At the r²SCAN+rVV10 level, Cs$_{2}$FeTiS$_{4}$ [#70] shows a calculated minimum direct band gap of 0.55 eV. According to r²SCAN, Ag7AlF12 [P-1] has a calculated minimum direct band gap of 0.38 eV. According to HSE, EuBiO2I [P21/m] has a calculated minimum direct band gap of 1.68 eV. According to HSE, ZnBeSe$_{2}$ [#33] has a calculated minimum direct band gap of 3.64 eV, a calculated electronic band gap E$_{g}$ with SOC included of 3.50 eV and a calculated direct gap E$_{g}$,dir with spin-orbit coupling included of 3.50 eV. At the HSE level, CsCuHfSe$_{2}$S [#63] shows a calculated minimum direct band gap of 1.35 eV, a calculated electronic band gap E$_{g}$ with SOC included of 1.32 eV and a calculated direct gap E$_{g}$,dir with spin-orbit coupling included of 1.32 eV. According to HSE, Li$_{6}$Pb$_{2}$O$_{7}$ [#2] has a calculated minimum direct band gap of 2.84 eV, a calculated electronic band gap E$_{g}$ with SOC included of 2.82 eV and a calculated direct gap E$_{g}$,dir with spin-orbit coupling included of 2.85 eV. At the HSE level, Li2InIO6 [R3] shows a calculated minimum direct band gap of 3.62 eV, a calculated electronic band gap E$_{g}$ with SOC included of 3.47 eV and a calculated direct gap E$_{g}$,dir with spin-orbit coupling included of 3.62 eV. At the HSE level, K2RuCl4F2 [No. 12] shows a calculated minimum direct band gap of 2.41 eV. According to HSE, KCuZnS$_{2}$ [#67] has a calculated minimum direct band gap of 3.36 eV and a calculated electronic band gap E$_{g}$ with SOC included of 3.32 eV. According to HSE, Cs$_{2}$KPmCl$_{6}$ [#14] (remark: 4f levels left out) has a calculated minimum direct band gap of 6.65 eV. At the HSE level, SrSnTe$_{2}$ [#123] shows a calculated minimum direct band gap of 0.72 eV, a calculated electronic band gap E$_{g}$ with SOC included of 0.48 eV and a calculated direct gap E$_{g}$,dir with spin-orbit coupling included of 0.48 eV. At the HSE level, BiF5 [C2/c] shows a calculated minimum direct band gap of 4.29 eV, a calculated electronic band gap E$_{g}$ with SOC included of 4.24 eV and a calculated direct gap E$_{g}$,dir with spin-orbit coupling included of 4.33 eV. According to r²SCAN+rVV10, Na$_{3}$La$_{2}$PuTe$_{6}$ [#12] has a calculated minimum direct band gap of 0.97 eV and a calculated electronic band gap E$_{g}$ with SOC included of 0.79 eV. According to HSE, KBi$_{2}$SbO$_{6}$ [#146] has a calculated minimum direct band gap of 4.03 eV, a calculated electronic band gap E$_{g}$ with SOC included of 3.07 eV and a calculated direct gap E$_{g}$,dir with spin-orbit coupling included of 3.26 eV. According to HSE, Ce$_{2}$O$_{2}$S [#164] has a calculated minimum direct band gap of 2.57 eV. According to r²SCAN+rVV10, NaPuCl$_{5}$ [#15] has a calculated minimum direct band gap of 0.99 eV and a calculated electronic band gap E$_{g}$ with SOC included of 0.99 eV. According to HSE, NaCaLaF$_{6}$ [#143] has a calculated minimum direct band gap of 9.67 eV and a calculated electronic band gap E$_{g}$ with SOC included of 9.60 eV. According to HSE, Na3CePr2S6 [C2/m] (remark: 4f levels left out) has a calculated minimum direct band gap of 2.74 eV. According to HSE, Tc$_{3}$Se$_{4}$Cl [#2] has a calculated minimum direct band gap of 1.12 eV and a calculated electronic band gap E$_{g}$ with SOC included of 1.06 eV. According to HSE, Cs3MnCl7 [P4/mbm] has a calculated minimum direct band gap of 1.89 eV. At the r²SCAN+rVV10 level, Cs2MgPu2S6 [C2/m] shows a calculated minimum direct band gap of 0.62 eV and a calculated electronic band gap E$_{g}$ with SOC included of 0.48 eV. At the HSE level, HgMnGa$_{4}$S$_{8}$ [#81] shows a calculated minimum direct band gap of 2.94 eV and a calculated electronic band gap E$_{g}$ with SOC included of 2.94 eV. At the HSE level, CsCaDyCl$_{6}$ [#149] (remark: 4f levels left out) shows a calculated minimum direct band gap of 7.06 eV. At the HSE level, Cs$_{3}$TlAu$_{6}$S$_{5}$ [#157] shows a calculated minimum direct band gap of 3.14 eV, a calculated electronic band gap E$_{g}$ with SOC included of 2.91 eV and a calculated direct gap E$_{g}$,dir with spin-orbit coupling included of 3.06 eV. According to HSE, TlSc3(BO3)4 [R32] has a calculated minimum direct band gap of 2.82 eV, a calculated electronic band gap E$_{g}$ with SOC included of 2.83 eV and a calculated direct gap E$_{g}$,dir with spin-orbit coupling included of 2.83 eV. At the HSE level, Ba3WO5Br2 [Cmcm] shows a calculated minimum direct band gap of 5.17 eV, a calculated electronic band gap E$_{g}$ with SOC included of 5.15 eV and a calculated direct gap E$_{g}$,dir with spin-orbit coupling included of 5.15 eV. According to r²SCAN+U, InTiVF$_{6}$ [#15] has a calculated minimum direct band gap of 1.55 eV. According to HSE, Ba$_{8}$W$_{3}$Re$_{2}$O$_{24}$ [#166] has a calculated minimum direct band gap of 0.39 eV, a calculated electronic band gap E$_{g}$ with SOC included of 0.31 eV and a calculated direct gap E$_{g}$,dir with spin-orbit coupling included of 0.31 eV. According to HSE, KInZrF$_{6}$ [#163] has a calculated minimum direct band gap of 4.31 eV and a calculated electronic band gap E$_{g}$ with SOC included of 4.29 eV. At the HSE level, PuBe4H12 [Im-3] shows a calculated minimum direct band gap of 3.33 eV. At the r²SCAN+rVV10 level, Tl$_{3}$ErSb$_{2}$S$_{6}$ [#12] (remark: 4f levels left out) shows a calculated minimum direct band gap of 1.06 eV, a calculated electronic band gap E$_{g}$ with SOC included of 0.90 eV and a calculated direct gap E$_{g}$,dir with spin-orbit coupling included of 0.93 eV. At the r²SCAN level, Rb$_{2}$PdO$_{2}$ [#71] shows a calculated minimum direct band gap of 1.74 eV.